Simulation summary

crystal; case; functional; remark; average length of the stretching bonds [angstrom]
α-cristobalite SiO2(101) slab bearing 4.9 single silanols (≡Si-OH) per square nanometer of surface; band of the Si-O stretch of OH bonded to Si (one mode per cell) at the reacting site after the step O-H* + Ir(EtCp)(cod) → O-Ir(cod)* + EtCpH (cod = 1,5-cyclooctadiene), slab model with a cell area of 1.6 nm²; rev-vdW-DF2; the product may have lower forms; 1.641